NaInPbO4 in #82 by SevenNet-l3i5+D3(BJ) (machine-learned potential) -> lowest ω_opt(Γ) (< 0 if imaginary) 105.6 cm⁻¹
WPd2In in #123 by hybrid DFT (HSE06) -> lowest ω_opt(Γ) (< 0 if imaginary) 88.68 cm⁻¹
Sr2Se3 in I41md, at 4 GPa by DFT (PBEsol) -> lowest ω_opt(Γ) (< 0 if imaginary) 30.32 cm⁻¹
CdSiF6 in R-3, +1% biaxial strain in the (10-10) plane by DFT (PBEsol) -> lowest ω_opt(Γ) (< 0 if imaginary) 102.1 cm⁻¹
LiYS2 in #141 by DFT (PBEsol) -> lowest ω_opt(Γ) (< 0 if imaginary) 105.6 cm⁻¹, mean electronic dielectric constant ε_∞ 6.316, long-wavelength index of refraction (isotropic average) 2.513, refractive index difference n_e − n_o -0.057
GeSi10C in P3m1 by GFN1-xTB (tight binding) -> lowest ω_opt(Γ) (< 0 if imaginary) 19.32 cm⁻¹
F in #176, P = 1 GPa by r2SCAN+D3(BJ) -> lowest ω_opt(Γ) (< 0 if imaginary) -72.68 cm⁻¹
In3GaP3As in #6, (001) in-plane biaxial strain of -0.75% by PET-OMAD-S+D3(BJ) (machine-learned potential) -> lowest ω_opt(Γ) (< 0 if imaginary) 49.71 cm⁻¹